Computed values

8-formula-unit anatase TiO2 cell containing 2 substitutional Sc_Ti and 2 interstitial Li_i, most stable ordering identified (C2/m), optimized at zero stress, undistorted anatase axes labeled so that a ≤ b by DFT-LDA (remark: the same calculation in PBEsol on the r2SCAN+rVV10 structure missed its lab check; functionals give different space groups) -> high-frequency dielectric constant along a 5.89, electronic dielectric constant ε∞ along b 5.78, ε∞ (E ∥ c) 5.41
8-formula-unit anatase TiO2 cell containing 2 B_Ti and 1 oxygen vacancy (V_O), most favorable arrangement found, P1 symmetry, no external stress, a ≤ b in the ideal anatase frame by DFT-LDA (remark: the same calculation in PBEsol on the r2SCAN+rVV10 structure missed its lab check; the anatase cell is probably only metastable) -> high-frequency dielectric constant along a 5.70, electronic dielectric constant ε∞ along b 5.60, ε∞ (E ∥ c) 4.59